Simulation summary

| Compound | Space group | System | Method | Remark | Result |
|---|---|---|---|---|---|
| 2H-WS2 | P63/mmc | Nb on W's site next to a vacancy of W, 2H polytype, at the measured lattice, charge -1, atom: W with 6 S at 2.39 to 2.40 Å, 3.2 Å from the defect | PBEsol ΔSCF on r2SCAN geometries | such values missed their lab check, which had only other elements | W 4f core-level binding energy shift from the defect-free crystal -0.44 eV |
| amorphous Al2O3 layer between (110)-oriented tungsten electrodes with an additional 6.2 oxygen atoms per square nanometre | - | W atom (bonded to 2 O at 2.18 to 2.26 Å and 10 W at 2.65 to 3.21 Å; 3.6 Å from the defect's centre; in the electrode's outer plane) at F on O's site (1.8 Å into the amorphous Al2O3 from the electrode's outer plane) in a stack | PBEsol ΔSCF on r2SCAN geometries | atoms' shifts narrowly missed their lab check; one small model of the interface; the stack has a lower, rebuilt form; includes a wider rearrangement of the stack; atoms move off their sites | W 4f BE shift vs. the same atom without the defect -0.42 eV; initial-state contribution to the W 4f core-level shift relative to the same atom without the defect -0.37 eV; W 4f chemical shift due to final-state effects, relative to the same atom in the defect-free system -0.05 eV |